Computed values

gaseous TiC10H27N3Si in the saturated vapor over solid Ti2(C6H15NSi)2(NMe2)4 (C6H15NSi has SMILES CC(C)(C)[Si](C)(C)[N-2]), molecular solid, P21/c, 2 f.u. per primitive cell by PBE0-D4//rev-vdW-DF2 (remark: the same calculation in rev-vdW-DF2 missed its lab check on differences between like compounds; melting and decomposition are ignored; this method overstates metal-organics' vapor pressures, on average over tenfold) -> gas-phase mole fraction at the 1 Torr saturation temperature 1.6e-24
cubic Ta (Im-3m), Li substitutional by PBEsol + defect scattering theory -> residual resistivity per atomic percent in the dilute limit 4.39 μΩ cm per at.%